Compound & Symmetry & Functional & Result \\
\hline
Ti2Nb2CN3 & Pmmm & PET-OMAD-S (machine-learned potential) & shear modulus (VRH average) 149.5 GPa; modulus of elasticity (Hill average) 380.2 GPa \\
AlGa2NP2 & Imm2, no. 44 & SevenNet-0 (machine-learned potential) & bulk modulus 83 GPa \\